According to r2SCAN, NiRhSnTe (P2_1/m) has a bulk modulus of 126 GPa. According to r2SCAN, Ta4PtZn2 (Cmmm) has a bulk modulus of 210 GPa. At the r2SCAN level, K2ZnSiSe4 (I-42m) shows a bulk modulus of 27 GPa. According to r2SCAN, Pt2GaGeSe8 (P2/m) has a bulk modulus of 42 GPa. According to r2SCAN+rVV10, Ag2CdSnSe2S2 (P2/m) has a bulk modulus of 76 GPa. According to r2SCAN+rVV10, CaCuBi (P6_3/mmc) has a bulk modulus of 53 GPa. According to r2SCAN, InTaO3 (Pm-3m) has a bulk modulus of 206 GPa. According to r2SCAN+rVV10, Tb3AlBr3 (Pm-3m) has a bulk modulus of 55 GPa. At the r2SCAN level, Nb2VTe4 (C2/m) shows a bulk modulus of 66 GPa. At the r2SCAN level, MgPt2Si (P63/mmc) shows a bulk modulus of 162 GPa. At the r2SCAN level, Ir2PbSn3Ge2 (P2_1/c) shows a bulk modulus of 78 GPa. At the r2SCAN level, ZrGaAlGe (I-4m2) shows a bulk modulus of 107 GPa. According to r2SCAN, KCo4P3 (P4/mmm) has a bulk modulus of 83 GPa. At the r2SCAN level, LuTiSi (P4/nmm) shows a bulk modulus of 102 GPa. According to r2SCAN+D4, orthorhombic germanium(II) sulfide (Pnma) has a bulk modulus of 28 GPa. Experimentally, it has a bulk modulus of 40.7 GPa (alpha-SnS type). According to r2SCAN, AlNbO3 (P-6m2) has a bulk modulus of 250 GPa.